DFT results

We ran r²SCAN, from the Fermi surface on Sb₂Sn₅ [R-3m, #166] and found that its average Drude plasma frequency calculated with r2SCAN is 8.76 eV.